## the aqueous conversion of [TeF(OH)3(H2O)] (distorted square pyramidal, singlet) to [TeF(OH)3(H2O)2] (octahedral, singlet), balanced by liquid water
r2SCAN-D4/SMD//B3LYP-D4 with no outer waters results
remark: not checked against measurements
ΔG° at 25 °C: 14.2 kJ mol⁻¹

## decomposition of MoONCl$_{2}$* to MoOCl$_{2}$* + N* on the Mo/N-terminated (001) surface of β-Mo$_{2}$N
harmonic transition-state theory on RPBE//rev-vdW-DF2 results
log10(k$_{f}$/s⁻¹) at 200 °C: -5.1
log10(k$_{f}$/s⁻¹) at 300 °C: -1.9
log10(k$_{f}$/s⁻¹) at 400 °C: 0.4
log10 of the reverse reaction rate per site in s⁻¹ at unit coverages and 300 °C: 0.6

## the aqueous equilibrium [Ru(C6H5N3)(H2O)5]²⁺ ⇌ [Ru(C6H4N3)(H2O)5]⁺ + H⁺, ligand, in any protonation state: benzotriazole
PBE0-D3(BJ)/SMD//B3LYP-D4 with no outer waters and a literature proton hydration energy results
remark: the same calculation in ωB97M-V/SMD missed its lab check; the method's mean absolute error on like measurements is 4.1 log units
acid dissociation constant (pKa) at 25 °C: 4.3

## (21-30)-oriented 180° domain wall in BN with the wurtzite structure, array of kinks spaced 2.5 cells apart on an IDB*, wall moves as the kinks move
PBEsol results
remark: not checked against measurements
areal energy density of the domain wall: 928.2 mJ/m²
domain-wall migration barrier per unit area: 618.1 mJ/m²
polarization change from one side of the DW to the other: 426.7 μC cm⁻²

## freestanding (001)-oriented HfO$_{2}$ thin film 6 cation layers thick, cut from the ferroelectric orthorhombic Pca2_1 phase, polar axis [001], 1×2 slab with 2 OH⁻ added to the positively poled face and 2 H⁺ to the negatively poled face, 1 Hf replaced by Ca and 1 O removed per 52 Å² cell, Ca in the outermost cation layer of the negatively poled face
r2SCAN+rVV10 results
remark: not checked against measurements
solution energy (taking up rock-salt CaO and giving off monoclinic HfO2): -0.976 eV per Ca

## amorphous SiCN:H dielectric whose H atomic fraction is 39% (represented by Si$_{36}$N$_{22}$C$_{28}$H$_{54}$), one triplet O2 molecule
r2SCAN+rVV10 results
remark: not checked against measurements; the glass is a bond-switching model; the search can miss sites where the gas takes an electron or reacts
median permeation activation energy E$_{P}$ (5 cells, maximum along the most favorable pathway through the glass, measured from the free gas): 0.22 eV
median ZPE-corrected permeation barrier over 5 cells, from the free gas to the highest point of the easiest path through the amorphous network: 0.25 eV
activation energy for diffusion, from the most stable site to the top of the easiest path through the glass (median of 5 cells): 0.43 eV
E$_{diff}$ incl. ZPE (top of easiest path through the glass vs. lowest site, median of 5 cells): 0.44 eV

## a single Ru adatom on Ru(10-10)
RPBE results
remark: the same calculation in r2SCAN+rVV10 missed its lab check on barriers; functionals disagree on its spin; the slab's magnetism may be an artefact
surface migration energy by the hopping mechanism, easiest direction: 0.503 eV
E$_{a}$ for hopping along the second-fastest diffusion direction: 1.073 eV

## CH2CCH2 adsorbed on Mo(111)
rev-vdW-DF2 results
remark: this method missed its lab check
ΔE$_{ads}$ (negative for stable adsorption): -2.63 eV
ΔE$_{form}$ (ref. CH$_{4}$(g) and H$_{2}$(g)): 2.07 eV

## Ir adatom on freestanding pristine h-BN monolayer, biaxially stretched by 2%, adsorption geometry, 72-atom sheet under periodic boundary conditions
HSE06+rVV10 on r2SCAN+rVV10 geometries results
E$_{HOMO}$ − E$_{vac}$ (atom side): -5.01 eV
energy of the lowest unoccupied state referenced to the atom-side vacuum level: -2.67 eV

## F at the Σ3(111)[1-10] symmetric tilt CTB of fcc Rh, taking the place of rhodium atoms, 1.33 solute atoms per square nanometre
LAK + Landauer transport results
remark: the same calculation in r2SCAN missed its lab check on pure metals' clean boundaries; may not be converged
change in specific resistance relative to the clean grain boundary: 0.0983 fΩ m²
resistance–area product (RA): 0.166 fΩ m²
mean electron reflection probability: 27.0 %
Landauer–Büttiker conductance per unit area: 1.633 ×10¹⁵ S/m²

## amorphous HfO2 with 6.7 OH per nm², Si atom (in C3H7Cl2Si; bonded to C and 2 Cl, and to O of the surface) of reacted Si(nPr)Cl3 (split into C3H7Cl2Si (on O) and Cl (on Hf)), coverage 0.84 per nm²
r2SCAN ΔSCF on r2SCAN+rVV10 geometries results
remark: its lab check passed, but had no case like this; one small patch, and a learned potential made the glass; other products may be lower
silicon 2p3/2 ionisation energy referred to the adsorbate-free surface's vacuum level after calibration against a single measured line: 107.01 eV

## thermal ALD of CoSi$_{2}$ on Si-terminated CoSi$_{2}$(111) using CoCl$_{2}$, SiH$_{4}$ and H$_{2}$ in sequence, doses: 10 Pa for 2 s then 100 Pa for 10 s then 100 Pa for 10 s, with 5 s purges
a mean-field microkinetic model on r2SCAN+rVV10//rev-vdW-DF2 (worse than guessing on published processes) results
remark: this model missed its lab check; growth from the precursor alone may be false; some by-products' volatility is assumed; saturation is unsure, as dense layers rebuild the surface; self-limited growth
net Co gain per ALD cycle at a substrate temperature of 100 °C: 0.72 atoms/nm²
net Si gain per ALD cycle at a substrate temperature of 100 °C: 1.4 atoms/nm²

## aqueous equilibrium [TaO(OH)3(H2O)2] + H3P2O7⁻ + H⁺ ⇌ [Ta(H2P2O7)(OH)3(H2O)] + 2 H2O, ligand, in any protonation state: pyrophosphate
LC-ωPBE-D3(BJ)/SMD//B3LYP-D4 with no outer waters and a literature proton hydration energy results
remark: not checked against measurements, and ωB97M-V/SMD's mean absolute error on binding constants is 8.1 log units
common logarithm of the reaction equilibrium constant at 25 °C: 19.0

## layered hexagonal (held flat) AlN with Sc on 50% of the cation sites, clamped to the wurtzite phase's (0001) plane at -1% biaxial strain, one quasi-random Al24Sc24N48 cell
HSE06 on r2SCAN+rVV10 geometries results
remark: not checked against measurements
relative energy (wurtzite film = 0): 123.9 meV per formula unit

## rutile GeO2 in P42/mnm, N on O's site, charge 0, spin 1/2, about C2v symmetry, nucleus: O with 3 Ge at 1.86 to 1.91 Å, 2.89 Å from the atom with the most spin, mean of 2 alike
r2SCAN on HSE06 geometries results
remark: in a test radical the isotropic part was over 25% off the all-electron value
isotropic part of the ¹⁷O hyperfine tensor: 2.92 MHz
A$_{dip}$(¹⁷O) (A∥ = A$_{iso}$ + 2A_dip): 0.28 MHz

## aqueous conversion of [Ti(C2O4)2(OH)2]²⁻ (distorted octahedral, singlet, ligand bound by 4 carboxyl O) to [TiO(C2O4)2(H2O)2]²⁻ (pentagonal bipyramidal, singlet, ligand bound by 4 carboxyl O), balanced by liquid water; ligand, in any protonation state: oxalate
PBE0-D3(BJ)/SMD//B3LYP-D4 with no outer waters results
remark: not checked against measurements
ΔG° at 25 °C: 40.1 kJ mol⁻¹